{"compound": "Ba₂B₃S₆Br", "space_group": "P6̄", "method": "DFT-HSE06", "calculated least direct gap [eV]": 3.56, "density [g/cm³]": 2.76, "energy above competing phases [meV/atom]": 44}
{"compound": "RaPb₂F₆", "space_group": "Immm", "system": "NM calculation", "method": "DFT-HSE06", "calculated least direct gap [eV]": 6.26, "density [g/cm³]": 7.36}
{"compound": "KScMo2O8", "space_group": "P-3m1", "method": "DFT-HSE06", "calculated least direct gap [eV]": 5.19}
{"compound": "BiC2O3", "space_group": "C2/m", "method": "DFT-HSE06", "calculated least direct gap [eV]": 3.76}
{"compound": "Cs2Y2W3O13", "space_group": "C2/c", "method": "DFT-r2SCAN", "calculated least direct gap [eV]": 4.07}
{"compound": "HfSn₂O₄", "space_group": "P2₁/c", "method": "DFT-HSE06", "calculated least direct gap [eV]": 2.86}
{"compound": "Na4Li3Mo3O12Cl", "space_group": "P-43n", "method": "DFT-HSE06", "calculated least direct gap [eV]": 6.22}
{"compound": "Rb2SiH6", "space_group": "Fm-3m", "method": "DFT-HSE06", "calculated least direct gap [eV]": 3.58}
{"compound": "KMgSb", "space_group": "P4/nmm", "method": "r²SCAN+rVV10", "calculated least direct gap [eV]": 1.73}
{"compound": "KAgTe", "space_group": "P6₃/mmc", "method": "DFT-HSE06", "calculated least direct gap [eV]": 1.42}
{"compound": "Hg₂SiF₆", "space_group": "P3m1", "method": "DFT-r2SCAN", "calculated least direct gap [eV]": 2.69}
{"compound": "LiAlP₂S₆", "space_group": "Fdd2", "method": "DFT-r2SCAN", "calculated least direct gap [eV]": 3.10}